DFT results

Formula; System; Theory; Remark; ΔE_seg (reference: same defect in bulk MoSi2, negative = segregation favored) [eV]
diffusion of the interstitial N along the (211) twin boundary in C11b MoSi2; -; RPBE; not checked against measurements; -1.96
diffusion of the Si vacancy along the coincidence interface of tetragonal MoSi2(110) with two sheets of graphene; commensurate 4:13 surface cells, θ = 13.9°, ε(graphene) = 2.1%, 1.8%; RPBE+D4; "the same calculation in r2SCAN missed its lab check; an idealized interface"; -1.70
diffusion of the interstitial B along the coincidence interface of tetragonal MoSi2(110) with Ti-terminated TiN(111); 4:9 coincidence cell, rotation angle 0.1°, TiN strained by 0.9% and 0.6%; PBEsol; "the same calculation in r2SCAN missed its lab check; an idealized interface"; -1.48